Simulation summary

copper (110) surface, bare before adsorption, with 2.8 × 10¹⁴ N atoms/cm² adsorbed, 0.72 nm² surface cell
functional: r²SCAN+rVV10
remark: from a provisional projection
N-Cu ICOHP (avg.), added N attached to 4 Cu: -3.25 eV
average N–Cu ICOBI of added N atoms coordinated to 4 Cu: 0.40